Compound & Symmetry & Method & Result \\
\hline
Mn₂OF₂ & C2/c, #15 & r²SCAN+U & ρ 4.33 g/cm^3 \\
Sc₂ZrCl₄ & P2₁/m, #11 & r²SCAN & ρ 3.06 g/cm^3; cohesive energy per atom 4.59 eV/atom \\
K2Nb3Tc3Se6 & P-6 & r²SCAN & ρ 5.63 g/cm^3; cohesive energy per atom 4.87 eV/atom \\
Si₆P₃H₁₁ & P1, #1 & r²SCAN & ρ 1.27 g/cm^3; cohesive energy per atom 3.22 eV/atom \\